compound  space group  theory  elongation of the Wulff shape  flatness of the equilibrium crystal shape  surface area fraction of the dominant form on the equilibrium crystal shape [%]  Wulff-averaged surface energy [J m⁻²]  E_f of a 5 nm nanoparticle [eV/atom]  Wadell sphericity of the Wulff polyhedron
Ge1 O4 Ti1  Cmmm, orthorhombic  r²SCAN  1.32  1.36  26  1.14  -2.464  0.914